At the r2SCAN+rVV10 level, the reaction O-Sn(NMe2)3* → O-Sn(NMe2)(NMeCH2)* + HNMe2 (hydrogen transfer between ligands; following O-H* + Sn(NMe2)4 → O-Sn(NMe2)3* + HNMe2; the grafted Sn is bonded to one O of the surface) on α-cristobalite SiO₂(101) with 4.9 Q3 silanols (single Si-OH) per nm² (1.63 nm² surface cell) (remark: not checked against measurements; a lower path may exist) shows an activation energy Ea of 1.94 eV.